1. gas-phase dissociation BH2(vinyl) → BH2 + C2H3: PBE0-D3(BJ)//ωB97X-D3(BJ) (remark: not checked against measurements) bond dissociation energy at 0 K 4.91 eV
2. the gas-phase dissociation MoOCl(NEt2) → MoOCl + NEt2: ωB97M-V//ωB97X-D3(BJ) (remark: not checked against measurements; a ground state's spin is unsure) bond dissociation energy at 0 K 3.33 eV
3. InH + OH dissociation channel of the isolated InH(OH) molecule: B2GP-PLYP-D3(BJ)//ωB97X-D3(BJ) (remark: not checked against measurements) bond dissociation energy at 0 K 2.40 eV
4. Mo(CO)4 + Cl channel of gas-phase MoCl(CO)4 dissociation: r²SCAN-D4//ωB97X-D3(BJ) (remark: not checked against measurements) bond dissociation energy at 0 K 3.10 eV
5. gas-phase dissociation AlMe(OH2) → AlMe + H2O: r²SCAN-D4//ωB97X-D3(BJ) (remark: not checked against measurements) bond dissociation energy at 0 K 0.34 eV
6. the gas-phase dissociation MoMeF3 → MoF3 + CH3: r²SCAN-D4//ωB97X-D3(BJ) (remark: not checked against measurements) bond dissociation energy at 0 K 2.26 eV
7. reaction Mo(O)H$_{2}$(g) → Mo(O)H(g) + H(g): PBE0-D3(BJ)//ωB97X-D3(BJ) (remark: not checked against measurements) bond dissociation energy at 0 K 2.84 eV
8. the gas-phase dissociation InMe2(NEt2) → InMe2 + NEt2: PBE0-D3(BJ)//ωB97X-D3(BJ) (remark: not checked against measurements) bond dissociation energy at 0 K 2.50 eV